DFT results

| formula | system | functional | remark | result |
|---|---|---|---|---|
| splitting of a free CF3NO molecule into neutral CF3N and O fragments | parent molecule: trifluoronitrosomethane | PBE0-D3(BJ)//ωB97X-D3(BJ) | not checked against measurements | bond dissociation energy at 0 K 4.86 eV |
| tetragonal PbTiO3 with a 180° domain wall parallel to (110) | εxx = εyy = -1%, polar axis along z | DFT (r2SCAN) | the same calculation in r2SCAN+rVV10 missed its lab check | domain wall thickness 2ξ from a hyperbolic tangent fit 2.3 Å |
| amorphous SiO2 surface bearing 4.1 OH groups per nm² | Mo(CO)6 adsorbed on a full inhibitor layer of 2,2,6,6-tetramethyl-3,5-heptanedione (enol) (bound by Hthd + OH* → C11H19O2* + H2O; 1.4 per nm²), less one molecule per cell,, supercell area of 1.45 nm² | transition-state theory on optB88-vdW//r²SCAN+rVV10 | not checked against measurements; one patch of a glass that a learned potential made; the slab has a lower form; with estimated vibrations | Arrhenius Ea for molecular desorption at 250 °C 0.94 eV; log10 k_des (k_des in s⁻¹) for desorption of the intact molecule at 150 °C 5.2; log10 k_des (k_des in s⁻¹) for desorption of the intact molecule at 250 °C 7.4; log10 k_des (k_des in s⁻¹) for desorption of the intact molecule at 350 °C 8.8 |
| amorphous InGaZnO4 of low density (5.24 g/cm³) | In atom (with a share of the trapped electrons; neighbours O at 2.09, 2.18, 2.19 and 2.19 Å; nearest metal In at 2.86 Å; 2.59 Å from the defect) at interstitial H (charge -1; as a hydroxyl; nearest metals In at 2.6 Å, Zn at 2.6 Å, Ga at 3.0 Å, Ga at 3.0 Å and Ga at 3.1 Å) | DFT (r2SCAN) | such values missed their lab check, which had only other elements; a learned potential made the glass; metals trap two of the electrons, and in HSE06 such forms are almost never as stable as charge +1 | ¹¹⁵In C_Q 123 MHz; ηQ 0.15 |